the reaction Hf(NH2)Cl* → Hf(HCl)(NH)* on Hf/N-terminated HfN(100) by harmonic transition-state theory on optB88-vdW//rev-vdW-DF2 (remark: the same calculation in rev-vdW-DF2 missed its lab check on barriers) -> log10 k_fwd (s⁻¹) at 200 °C -22.4, log10 k_fwd (s⁻¹) at 300 °C -15.9, log10 k_fwd (s⁻¹) at 400 °C -11.4, log10 kb(300 °C) in s⁻¹, backward reaction 11.2
the reaction CH3CH2OH* → CH3CH2O* + H* on Ru(0001) precovered with 1.9 chd per nm², 1.59 nm² cell, chd: 1,3-cyclohexadiene by harmonic transition-state theory on rev-vdW-DF2 (remark: this method missed its lab check on clean surfaces' barriers) -> log10 k_fwd (s⁻¹) at 200 °C 9.0, log10 k_fwd (s⁻¹) at 300 °C 9.7, log10 k_fwd (s⁻¹) at 400 °C 10.2, base-10 logarithm of the per-site reverse rate constant in s⁻¹ at 300 °C and unit coverages 3.0
reaction COH* → OH* + C* on Al/Cu-terminated η2-CuAl(001) (axes b < c < a) by harmonic transition-state theory on RPBE//rev-vdW-DF2 -> log10 k_fwd (s⁻¹) at 200 °C 12.3, log10 k_fwd (s⁻¹) at 300 °C 12.5, log10 k_fwd (s⁻¹) at 400 °C 12.6, base-10 logarithm of the per-site reverse rate constant in s⁻¹ at 300 °C and unit coverages -2.8
I elimination from adsorbed SiFI3 to adsorbed SiFI2 on Si-terminated ZrSi2(021) (lattice axes c < a < b) by harmonic transition-state theory on rev-vdW-DF2 (remark: this method missed its lab check on barriers; the saddle is mainly another motion than the bond's breaking) -> log10 k_fwd (s⁻¹) at 200 °C 12.2, log10 k_fwd (s⁻¹) at 300 °C 12.2, log10 k_fwd (s⁻¹) at 400 °C 12.2, base-10 logarithm of the per-site reverse rate constant in s⁻¹ at 300 °C and unit coverages -2.7, log10 of the reaction probability per gas-surface collision at 300 °C 0.0
the reaction Si3H8* → SiH3SiH2SiH2* + H* on Si-terminated C54-TiSi2(111) precovered with 8.8 Br per nm², 1.36 nm² cell by harmonic transition-state theory on rev-vdW-DF2 (remark: this method missed its lab check on clean surfaces' barriers; the surface itself rearranges; the layer rearranges into a lower form than its reference; it may split as it lands; the layer has a lower arrangement that the search missed; counts from the reactant's rearranged layer; the top may be too high, as its layer is in a higher form than the reactant's; the search may have missed a lower arrangement of the layer; may include a further rebuilding of the surface; the layer is metastable) -> log10 k_fwd (s⁻¹) at 200 °C -10.5, log10 k_fwd (s⁻¹) at 300 °C -6.6, log10 k_fwd (s⁻¹) at 400 °C -3.9
reaction HfBr4* + Si* → HfBr3* + SiBr* on Si-terminated HfSi(210) (axes b < c < a) by harmonic transition-state theory on r2SCAN+rVV10//rev-vdW-DF2 (remark: the same calculation in rev-vdW-DF2 missed its lab check on barriers) -> log10(kf/s⁻¹) at 200 °C, per site at unit coverages -2.7, log10(kf/s⁻¹) at 300 °C, per site at unit coverages 0.0, log10(kf/s⁻¹) at 400 °C, per site at unit coverages 1.8, base-10 logarithm of the per-site reverse rate constant in s⁻¹ at 300 °C and unit coverages 3.8
the reaction Ni(tmeda)* → Ni(CH3N(CH3)CH2CHN(CH3)CH3)* + H* on Al-terminated NiAl(100), tmeda: tetramethylethylenediamine by harmonic transition-state theory on r2SCAN+rVV10//rev-vdW-DF2 (remark: the same calculation in rev-vdW-DF2 missed its lab check on barriers; the barrier may be too low, as DFT didn't follow the whole path) -> log10 k_fwd (s⁻¹) at 200 °C 3.6, log10 k_fwd (s⁻¹) at 300 °C 5.3, log10 k_fwd (s⁻¹) at 400 °C 6.6, base-10 logarithm of the per-site reverse rate constant in s⁻¹ at 300 °C and unit coverages -0.4
the reaction IrH(PF3)4* → Ir(PF3)4* + H* on Ir(111) precovered with 1.9 PF3 per nm², 1.61 nm² cell by harmonic transition-state theory on r2SCAN+rVV10//rev-vdW-DF2 (remark: the same calculation in rev-vdW-DF2 missed its lab check on clean surfaces' barriers; an adsorbed state may be short-lived; only a state on top of the layer, and a chemisorbed one may have been missed; no saddle, as the path falls straight to the products; may be too fast, as any rise to the separated fragments isn't counted; further bonds break past the saddle) -> log10 k_fwd (s⁻¹) at 200 °C 13.0, log10 k_fwd (s⁻¹) at 300 °C 12.8, log10 k_fwd (s⁻¹) at 400 °C 12.6
the reaction SiHCl3* → SiHCl2* + Cl* on Si-terminated NiSi2(111) precovered with 7.8 CO per nm², 1.15 nm² cell by harmonic transition-state theory on RPBE//rev-vdW-DF2 (remark: the surface itself rearranges; the layer rearranges into a lower form than its reference; the layer has a lower arrangement that the search missed; counts from the reactant's rearranged layer; the top may be too high, as its layer is in a higher form than the reactant's; the layer is metastable; the barrier may be too low, as DFT didn't follow the whole path; the reactant is unbound in this method, so this means little) -> log10 k_fwd (s⁻¹) at 200 °C 2.7, log10 k_fwd (s⁻¹) at 300 °C 4.5, log10 k_fwd (s⁻¹) at 400 °C 5.8
elementary step H2O* + I* → HI* + OH* on Pt(111) by harmonic transition-state theory on RPBE//rev-vdW-DF2 (remark: probably too high; no saddle, and the path may rise further) -> log10(kf/s⁻¹) at 200 °C, per site at unit coverages -9.3, log10(kf/s⁻¹) at 300 °C, per site at unit coverages -5.5, log10(kf/s⁻¹) at 400 °C, per site at unit coverages -2.7
the reaction Si3H8* → SiH3SiH2* + SiH3* on Si-terminated NbSi2(10-12) precovered with 6.5 Br per nm², 1.53 nm² cell by harmonic transition-state theory on RPBE//rev-vdW-DF2 (remark: the surface itself rearranges; an adsorbed state may be short-lived; the layer rearranges into a higher form than its reference, and a lower one may exist; only an estimate, as no saddle converged; the reactant is unbound in this method, so this means little) -> log10 k_fwd (s⁻¹) at 200 °C -27.4, log10 k_fwd (s⁻¹) at 300 °C -21.1, log10 k_fwd (s⁻¹) at 400 °C -16.6
elementary step cyclo[C(CH)CHCHCHCH]* + O* -> cyclo[C(C)CHCHCHCH]* + OH* on the Rh(100) surface by harmonic transition-state theory on rev-vdW-DF2 (remark: this method missed its lab check on barriers) -> log10(kf/s⁻¹) at 200 °C, per site at unit coverages 1.9, log10(kf/s⁻¹) at 300 °C, per site at unit coverages 3.8, log10(kf/s⁻¹) at 400 °C, per site at unit coverages 5.1, base-10 logarithm of the per-site reverse rate constant in s⁻¹ at 300 °C and unit coverages 3.2
reaction AlH(CH3)2* → AlH(CH3)* + CH3* on Al-terminated γ-TiAl(110) precovered with 3.7 CH3CH(CH3)O per nm², in-plane cell area 1.37 nm² by harmonic transition-state theory on r2SCAN+rVV10//rev-vdW-DF2 (remark: the same calculation in rev-vdW-DF2 missed its lab check on clean surfaces' barriers; an adsorbed state may be short-lived; the layer rearranges into a higher form than its reference, and a lower one may exist; the search may have missed a lower arrangement of the layer; the barrier may be far too high, as the top wasn't joined to the reactant; no saddle, as the path falls straight to the products; the slab's lower magnetic state isn't used; further bonds break past the saddle) -> log10 k_fwd (s⁻¹) at 200 °C 4.2, log10 k_fwd (s⁻¹) at 300 °C 5.6, log10 k_fwd (s⁻¹) at 400 °C 6.6
HCN(ads) → CN(ads) + H(ads) on RuAl(110) with mixed Al/Ru termination by harmonic transition-state theory on r2SCAN+rVV10//rev-vdW-DF2 (remark: the same calculation in rev-vdW-DF2 missed its lab check on barriers; the slab's lower magnetic state isn't used) -> log10 k_fwd (s⁻¹) at 200 °C 4.1, log10 k_fwd (s⁻¹) at 300 °C 5.8, log10 k_fwd (s⁻¹) at 400 °C 7.1, base-10 logarithm of the per-site reverse rate constant in s⁻¹ at 300 °C and unit coverages 5.0, log10 of the reaction probability per gas-surface collision at 300 °C 0.0
Al(iPr-amd)Cl2* → AlCl2* + iPr-amd* over Al-terminated Ni2Al3(10-11), iPr-amd: N,N'-diisopropylacetamidinate by harmonic transition-state theory on RPBE//rev-vdW-DF2 (remark: the reactant is unbound in this method, so this means little) -> log10 k_fwd (s⁻¹) at 200 °C 8.8, log10 k_fwd (s⁻¹) at 300 °C 9.7, log10 k_fwd (s⁻¹) at 400 °C 10.4
the reaction Ni(iPr-amd)2* → Ni(iPr-amd)* + iPr-amd* on Ni/Si-terminated NiSi(111), iPr-amd: N,N'-diisopropylacetamidinate by harmonic transition-state theory on rev-vdW-DF2 (remark: this method missed its lab check on barriers; the surface itself rearranges; no saddle was found on the path) -> log10 k_fwd (s⁻¹) at 200 °C 5.4, log10 k_fwd (s⁻¹) at 300 °C 6.8, log10 k_fwd (s⁻¹) at 400 °C 7.9, base-10 logarithm of the per-site reverse rate constant in s⁻¹ at 300 °C and unit coverages -16.8
splitting of W(CH3)(CH)* into co-products W(CH3)* and CH* on the (110) face of tungsten by harmonic transition-state theory on RPBE//rev-vdW-DF2 -> log10 k_fwd (s⁻¹) at 200 °C 7.9, log10 k_fwd (s⁻¹) at 300 °C 9.1, log10 k_fwd (s⁻¹) at 400 °C 9.9, base-10 logarithm of the per-site reverse rate constant in s⁻¹ at 300 °C and unit coverages 6.0
SiH3N(CH3)2(a) → SiH2N(CH3)2(a) + H(a) on Si-terminated t-MoSi2(112) predosed to a coverage of 8.1 Cl atoms/nm², in-plane cell area 1.24 nm² by harmonic transition-state theory on r2SCAN+rVV10//rev-vdW-DF2 (remark: the same calculation in rev-vdW-DF2 missed its lab check on clean surfaces' barriers; the surface itself rearranges; the layer has a lower arrangement that the search missed; the saddle has no imaginary mode on a rigid slab; may include a further rebuilding of the surface; may be too fast, as any rise to the separated fragments isn't counted) -> log10 k_fwd (s⁻¹) at 200 °C -6.3, log10 k_fwd (s⁻¹) at 300 °C -3.2, log10 k_fwd (s⁻¹) at 400 °C -1.1
decomposition of adsorbed Mo(N(CH3)2)4 to adsorbed Mo(CH3NCH2)(N(CH3)2)3 and adsorbed H on molybdenum (321) precovered with 5.4 silicon atoms per square nanometer, in-plane cell area 1.67 nm² by harmonic transition-state theory on RPBE//rev-vdW-DF2 (remark: may be too fast, as any rise to the separated fragments isn't counted; the reactant is unbound in this method, so this means little) -> log10 k_fwd (s⁻¹) at 200 °C 7.1, log10 k_fwd (s⁻¹) at 300 °C 8.2, log10 k_fwd (s⁻¹) at 400 °C 9.0
I abstraction by adsorbed Al(CH3CH(CH2)CH3)3 from CuI* to form Al(CH3CH(CH2)CH3)3I* and Cu* over θ phase CuAl2(101) terminated by Al and Cu by harmonic transition-state theory on r2SCAN+rVV10//rev-vdW-DF2 (remark: the same calculation in rev-vdW-DF2 missed its lab check on barriers; only an estimate, as no saddle converged) -> log10(kf/s⁻¹) at 200 °C, per site at unit coverages 7.2, log10(kf/s⁻¹) at 300 °C, per site at unit coverages 8.0, log10(kf/s⁻¹) at 400 °C, per site at unit coverages 8.6, base-10 logarithm of the per-site reverse rate constant in s⁻¹ at 300 °C and unit coverages 10.5
the reaction cyclo[CH(SiCl3)CHCHCHCH]* → (Cp)* + SiCl3* on Si-terminated Mo5Si3(110) by harmonic transition-state theory on optB88-vdW//rev-vdW-DF2 (remark: the same calculation in rev-vdW-DF2 missed its lab check on barriers) -> log10 k_fwd (s⁻¹) at 200 °C -5.4, log10 k_fwd (s⁻¹) at 300 °C -2.0, log10 k_fwd (s⁻¹) at 400 °C 0.4, base-10 logarithm of the per-site reverse rate constant in s⁻¹ at 300 °C and unit coverages -3.7, log10 of the reaction probability per gas-surface collision at 300 °C -7.1
the reaction MoBr3* → MoBr2* + Br* on Si-terminated Mo3Si(110) precovered with 17.7 Si per nm², 1.35 nm² cell by harmonic transition-state theory on rev-vdW-DF2 (remark: this method missed its lab check on clean surfaces' barriers; the surface itself rearranges; an adsorbed state may be short-lived; the search may have missed a lower arrangement of the layer) -> log10 k_fwd (s⁻¹) at 200 °C 10.7, log10 k_fwd (s⁻¹) at 300 °C 11.0, log10 k_fwd (s⁻¹) at 400 °C 11.2
SiH2Cl2* → SiHCl2* + H* step on Si-terminated CoSi2(111) at a 1,4-diisopropyl-1,4-diazabutadiene (iPr-dad) precoverage of 0.7 nm⁻², 1.49 nm² cell, iPr-dad: 1,4-diisopropyl-1,4-diazabutadiene by harmonic transition-state theory on optB88-vdW//rev-vdW-DF2 (remark: the same calculation in rev-vdW-DF2 missed its lab check on clean surfaces' barriers; the saddle is mainly another motion than the bond's breaking) -> log10 k_fwd (s⁻¹) at 200 °C 7.6, log10 k_fwd (s⁻¹) at 300 °C 8.3, log10 k_fwd (s⁻¹) at 400 °C 8.9, base-10 logarithm of the per-site reverse rate constant in s⁻¹ at 300 °C and unit coverages 0.4, log10 of the probability of reaction per impinging gas molecule at 300 °C, provided the layer does not block it -2.7
SiH3CH3(a) → SiH2CH3(a) + H(a) on Si-terminated t-WSi2(112) predosed to a coverage of 6.4 Br atoms/nm², in-plane cell area 1.24 nm² by harmonic transition-state theory on r2SCAN+rVV10//rev-vdW-DF2 (remark: the same calculation in rev-vdW-DF2 missed its lab check on clean surfaces' barriers; the surface itself rearranges; the layer has a lower arrangement that the search missed) -> log10 k_fwd (s⁻¹) at 200 °C 2.5, log10 k_fwd (s⁻¹) at 300 °C 3.8, log10 k_fwd (s⁻¹) at 400 °C 4.7